{"formula": "NiCp(NO) adsorbed on Si-terminated NiSi2(111) precovered with 5.2 I per nm²", "case": "1.15 nm² cell", "xc": "rev-vdW-DF2", "remark": "an adsorbed state may be short-lived", "Ni-N bond length within the adsorbate [Å]": 1.85, "N-O bond length within the adsorbate [Å]": 1.21}